First-principles data

## amorphous InGaZnO_x (In/Ga/Zn molar ratio 2/1/2), nearest metal to an H on metal at an O vacancy holding two H (charge 0)
LAK ΔSCF on r2SCAN geometries results
remark: not checked against measurements; a learned potential made the glass; some sites include a lasting rearrangement of the glass
In 3d XPS binding-energy shift from the element's average in the defect-free film (mean over 7 In-occupied sites): -0.09 eV
lowest In 3d binding energy shift among 7 In sites with respect to the In average in the defect-free film: -0.39 eV
maximum ΔE_B(In 3d) over 7 In-occupied sites, referenced to the mean for In in the defect-free film: 0.15 eV
1σ scatter in ΔE_B(In 3d) over 7 sites where the atom is In: 0.16 eV

## ScAl7N8 (Cm), Ce on Sc's site, an ordered alloy
DD-RSH-CAM results
remark: less sure for a partly filled d or f shell; not checked against measurements
(+/0) level relative to the valence band maximum: 3.55 eV
(+/0) level's depth below the conduction band minimum: 2.45 eV

## rutile GeO2 (P42/mnm), Rh on Ge's site, charge 0, spin 1/2, about D2h symmetry, nucleus: Rh with 6 O at 1.93 to 1.95 Å, part of the defect and with the most spin
DD-PBE0 on HSE06 geometries results
remark: transition-metal guests' couplings missed their lab check; the orbital term is left out, and may be large
Fermi contact hyperfine coupling of ¹⁰³Rh: 42.3 MHz
anisotropic ¹⁰³Rh hyperfine constant b (A∥ = a + 2b): 23.5 MHz

## amorphous In-Ga oxide (In:Ga = 1:1), O atom (bonded to 2 In and 1 Ga; 3.10 Å from the defect) at an O vacancy holding one H (charge -1; as H on metal; the missing O was bonded to 2 In and 1 Ga; nearest metals Ga at 1.5 Å, In at 1.8 Å, In at 2.3 Å, Ga at 3.0 Å and Ga at 3.3 Å)
DFT-r2SCAN results
remark: such values missed their lab check; a learned potential made the glass; it may ionize in a larger cell; metals trap two of the electrons, and in HSE06 such forms are almost never as stable as charge +1
¹⁷O QCC (C_Q): 5.50 MHz
η_Q: 0.24

## 3C-silver, pair made of the vacancy and chromium at a substitutional site, most stable configuration on the diffusion path
DFT-PBEsol results
remark: a rival form or path lies close; this method missed its lab check
lowest principal value of the force dipole tensor (positive when it dilates the crystal): -4.8 eV
P_2, elastic dipole tensor eigenvalue with P_1 ≤ P_2 ≤ P_3 (positive for expansion): -4.7 eV
P_1 (elastic dipole principal values ordered P_1 ≥ P_2 ≥ P_3, positive for dilatation of the crystal): -4.7 eV

## amorphous In-Ga-Zn oxide (In:Ga:Zn = 1:2:1), O atom (bonded to 3 In; 2.99 Å from the defect) at interstitial H (charge +1; as a hydroxyl; nearest metals Ga at 2.4 Å, Ga at 2.5 Å, Zn at 2.9 Å, In at 3.1 Å and Ga at 3.2 Å)
DFT-r2SCAN results
remark: such values missed their lab check; a learned potential made the glass; the sign means little, as η is near 1
¹⁷O QCC (C_Q): 4.30 MHz
η_Q: 0.99

## CH3 on diazabutadiene-precovered (0.7 iPr-dad nm⁻²) Si-terminated CoSi2(111), 1.49 nm² cell, iPr-dad: 1,4-diisopropyl-1,4-diazabutadiene
RPBE//rev-vdW-DF2 results
remark: the same calculation in rev-vdW-DF2 missed its lab check on clean surfaces; the clean surface's cell may differ in width
adsorption energy difference from the bare surface (positive if weaker): 0.01 eV

## hydroxylated α-Al2O3(0001), with 15.3 bridging OH per nm², reaction O-Ta(NtBu)(NEt2)2* + H2O → O-Ta(NtBu)(NEt2)(OH)* + HNEt2 (co-reactant's ligand exchange; following O-H* + Ta(NtBu)(NEt2)3 → O-Ta(NtBu)(NEt2)2* + HNEt2; the grafted Ta is bonded to one O and two OH of the surface), 1.37 nm² cell
HSE06-D3(BJ)//r2SCAN+rVV10 results
calculated pre-reaction bandgap of the thin slab with surface states included: 4.30 eV
slab HOMO energy vs. vacuum before reaction: -5.21 eV
pre-reaction slab LUMO (vs. vacuum): -0.91 eV
calculated HOMO–LUMO gap of the thin slab at the TS (including surface states): 4.85 eV
calculated thin-slab band gap including surface states after the reaction and removal of any gaseous product: 4.65 eV
slab HOMO energy vs. vacuum after reaction (any gas-phase product removed): -5.49 eV